formula; space group; method; result
AgYSe2; No. 19; r²SCAN; "field gradient Vzz (Ag) 6.49 ×10²¹ V/m²; field gradient's asymmetry (Ag) 0.15; field gradient Vzz (Y) -0.92 ×10²¹ V/m²; field gradient's asymmetry (Y) 0.95"
Zn3Y2; No. 71; r²SCAN; "field gradient Vzz (Y) 2.68 ×10²¹ V/m²; field gradient's asymmetry (Y) 0.55"
BiBa4Te2Br; No. 139; r²SCAN+rVV10; "field gradient Vzz (Br) 0.056 ×10²¹ V/m²; field gradient's asymmetry (Br) 0.00; quadrupole coupling size (Br) 0.416 MHz; highest NQR line (Br) 0.208 MHz"
C16H13Br2ClN2O3; No. 4; r²SCAN+rVV10; "field gradient Vzz (Cl) 35.3 ×10²¹ V/m²; field gradient's asymmetry (Cl) 0.10; quadrupole coupling size (Cl) 69.8 MHz; highest NQR line (Cl) 35.0 MHz"
In3Pt2TiY2; No. 38; r²SCAN; "field gradient Vzz (Y) 6.38 ×10²¹ V/m²; field gradient's asymmetry (Y) 0.85; field gradient Vzz (Ti) 3.29 ×10²¹ V/m²; field gradient's asymmetry (Ti) 0.39; quadrupole coupling size (Ti) 19.6 MHz; highest NQR line (Ti) 4.14 MHz"
Ru3Ta2; No. 139; r²SCAN; "field gradient Vzz (Ta) 7.75 ×10²¹ V/m²; field gradient's asymmetry (Ta) 0.00; quadrupole coupling size (Ta) 594 MHz; highest NQR line (Ta) 127 MHz"
Pt4Pd2Nb; No. 12; r²SCAN; "field gradient Vzz (Nb) 2.98 ×10²¹ V/m²; field gradient's asymmetry (Nb) 0.68; quadrupole coupling size (Nb) 23.0 MHz; highest NQR line (Nb) 3.69 MHz; field gradient Vzz (Pd) -3.93 ×10²¹ V/m²; field gradient's asymmetry (Pd) 0.93"
MnPS4; No. 2; r²SCAN+rVV10; "field gradient Vzz (Mn) -2.14 ×10²¹ V/m²; field gradient's asymmetry (Mn) 0.94; quadrupole coupling size (Mn) 17.1 MHz; highest NQR line (Mn) 4.57 MHz; field gradient Vzz (P) -0.88 ×10²¹ V/m²; field gradient's asymmetry (P) 0.88"